DFT results

| crystal | system | functional | remark | shortest edge of the pseudocubic cell [Å] | middle edge of the pseudocubic cell [Å] | longest edge of the pseudocubic cell [Å] |
|---|---|---|---|---|---|---|
| Ti-doped antipolar orthorhombic Pbca HfO2 with 6.25% of the cation sites occupied by Ti | coherent with the (001) plane of the polar phase at +1% biaxial strain, in its own most stable orientation, one SQS supercell (Hf30Ti2O64) | DFT-r2SCAN | not checked against measurements | 4.950 | 5.061 | 5.295 |
| HfO2:La,Si (P21/c monoclinic), La on 12.5% and Si on 6.25% of cation sites, compensating vacancies on 3.12% of O sites | 0 GPa, Hf26La4Si2O62 quasirandom supercell, single configuration | r2SCAN+rVV10 | not checked against measurements; a more distorted form of the stress-free monoclinic phase is lower | 5.176 | 5.183 | 5.350 |
| antipolar orthorhombic HfO2 (Pbca) with 3.12% C substitution on the anion sublattice and 3.12% compensating vacancies on the O sublattice | no external stress, supercell composition Hf32C2O60 | DFT-r2SCAN | not checked against measurements | 5.035 | 5.086 | 5.209 |
| (Sc, V) co-doped monoclinic HfO2 (P21/c) with 3.12% Sc and 3.12% V on the cation sites | 0 GPa, Hf30ScVO64 quasirandom supercell, single configuration | DFT-HSE06 | not checked against measurements | 5.119 | 5.151 | 5.317 |
| antipolar orthorhombic HfO2 (space group Pbca) in which aluminum substitutes for 3.12% of the cations and hydrogen for 1.56% of the anions | 0 GPa, Hf31AlO63H quasirandom supercell, single configuration | DFT (LDA) | not checked against measurements | 4.939 | 4.985 | 5.162 |
| non-polar orthorhombic (Pbcn) HfO2 with La on 12.5% of the cation sites and compensating vacancies on 3.12% of the O sites, with the dopants clustered on neighbouring sites | no external stress, supercell composition Hf28La4O62 | r2SCAN+rVV10 | not checked against measurements | 5.011 | 5.224 | 5.649 |
| (Al, Ta) co-doped monoclinic Hf0.5Zr0.5O2 (P21/c) with 6.25% Al and 6.25% Ta on the cation sites | coherent with the (001) plane of the polar phase at 0% biaxial strain, in its own most stable orientation, one SQS supercell (Hf14Zr14Al2Ta2O64) | DFT-PBEsol | not checked against measurements | 4.996 | 5.243 | 5.245 |
| antipolar orthorhombic Pbca Hf0.5Zr0.5O2 with 3.12% uncompensated O vacancies on the O sites | coherent with the (111) plane of the polar phase at 0% biaxial strain, in its own most stable orientation, one SQS supercell (Hf16Zr16O62) | DFT (LDA) | not checked against measurements | 4.979 | 4.994 | 5.194 |
| O-deficient, Mg-doped monoclinic Hf0.25Zr0.75O2 (P21/c), 6.25% of cation sites holding Mg and 3.12% of O sites empty for charge neutrality | 0 GPa, Zr23Hf7Mg2O62 quasirandom supercell, single configuration | DFT (LDA) | not checked against measurements | 5.087 | 5.133 | 5.244 |
| (Ba, Ta) co-doped monoclinic HfO2 (P21/c) with 3.12% Ba and 6.25% Ta on the cation sites | 0 GPa, Hf29Ta2BaO64 quasirandom supercell, single configuration | DFT-r2SCAN | not checked against measurements | 5.134 | 5.199 | 5.300 |
| Ti-doped monoclinic Hf0.5Zr0.5O2 (P21/c) with 12.5% of cation sites substituted | coherent with the (001) plane of the polar phase at -2% biaxial strain, in its own most stable orientation, one SQS supercell (Hf14Zr14Ti4O64) | r2SCAN+rVV10 | not checked against measurements | 4.896 | 5.131 | 5.306 |
| tetragonal P42/nmc ZrO2 with Pr substituting 12.5% of the cation sites and charge-compensating vacancies on 3.12% of the O sites | 0 GPa, Zr28Pr4O62 quasirandom supercell, single configuration | DFT-HSE06 | not checked against measurements | 5.146 | 5.149 | 5.196 |
| antipolar orthorhombic (Pbca) ZrO2 with S on 1.56% of the anion sites | stress-free, Zr32O63S cell | DFT (LDA) | not checked against measurements | 5.004 | 5.038 | 5.230 |
| vacancy-compensated K-doped Hf0.5Zr0.5O2 in the antipolar Pbca structure, 6.25% K on cation sites, 4.69% V_O on O sites | 0 GPa, Hf15Zr15K2O61 quasirandom supercell, single configuration | r2SCAN+rVV10 | not checked against measurements | 5.001 | 5.130 | 5.258 |
| polar orthorhombic (Pca21) ZrO2 | on a (101) polar-phase template at 0% epitaxial strain, each phase in its own minimum-energy orientation | DFT-r2SCAN | not checked against measurements | 5.072 | 5.097 | 5.286 |
| monoclinic (P21/c) HfO2 with C on 1.56% of the anion sites and compensating vacancies on 1.56% of the O sites | stress-free, Hf32CO62 cell | r2SCAN+rVV10 | not checked against measurements | 5.103 | 5.178 | 5.284 |
| beryllium-doped Hf0.5Zr0.5O2 in the polar Pca2_1 phase, Be on 3.12% of cation sites with compensating V_O on 1.56% of O sites | coherent with the (111) plane of the polar phase at -2% biaxial strain, in its own most stable orientation, one SQS supercell (Zr16Hf15BeO63) | DFT-PBEsol | not checked against measurements | 4.997 | 5.033 | 5.201 |
| (Y, V) co-doped monoclinic HfO2 (P21/c) with 9.38% Y and 9.38% V on the cation sites | 0 GPa, Hf26Y3V3O64 quasirandom supercell, single configuration | r2SCAN+rVV10 | not checked against measurements | 5.095 | 5.147 | 5.327 |
| tetragonal (P42/nmc) ZrO2 co-doped with 6.25 at.% Mg and 6.25 at.% W (cation basis) | 0 GPa, Zr28Mg2W2O64 quasirandom supercell, single configuration | DFT-r2SCAN | not checked against measurements; the tetragonal cell is distorted, and is tetragonal only on average | 5.083 | 5.089 | 5.280 |
| monoclinic (P21/c) ZrO2 with Al on 12.5% of the cation sites and compensating vacancies on 3.12% of the O sites | clamped to the polar phase's (111) plane at +2% biaxial strain, in its own lowest orientation, one quasi-random Zr28Al4O62 cell | DFT-PBEsol | not checked against measurements | 4.913 | 5.103 | 5.325 |
| antipolar orthorhombic Hf0.5Zr0.5O2 (space group Pbca) in which tantalum substitutes for 12.5% of the cations and nitrogen for 6.25% of the anions | 0 GPa, Hf14Zr14Ta4O60N4 quasirandom supercell, single configuration | r2SCAN+rVV10 | not checked against measurements | 4.993 | 5.058 | 5.224 |
| ZrO2:Ce (Pca2₁, Ce on 6.25% of cation sites) | coherent with the (001) plane of the polar phase at +2% biaxial strain, in its own most stable orientation, one SQS supercell (Zr30Ce2O64) | DFT-PBEsol | not checked against measurements | 5.012 | 5.179 | 5.379 |
| Sn-doped monoclinic ZrO2 (P21/c) with 6.25% of cation sites substituted | coherent with the (001) plane of the polar phase at -2% biaxial strain, in its own most stable orientation, one SQS supercell (Zr30Sn2O64) | r2SCAN+rVV10 | not checked against measurements | 4.956 | 5.170 | 5.362 |
| antipolar orthorhombic (Pbca) Hf0.5Zr0.5O2 with Ge on 6.25% of the cation sites and Ti on 6.25% of the cation sites | stress-free, one quasi-random Hf14Zr14Ge2Ti2O64 cell | DFT-PBEsol | not checked against measurements | 4.970 | 5.034 | 5.195 |